First-principles data

| Formula | Case | Theory | Remark | Highest thermodynamically stable charge state [e] |
|---|---|---|---|---|
| rhombohedral barium titanate | Mg substitutional on Ba | HSE06 hybrid DFT | the carriers may be the host's own; a charge may not be stable; a further charge may be stable | 2 |
| zinc-blende ZnTe | Gd substitutional on Zn | HSE06 hybrid DFT | this method missed its lab check | 1 |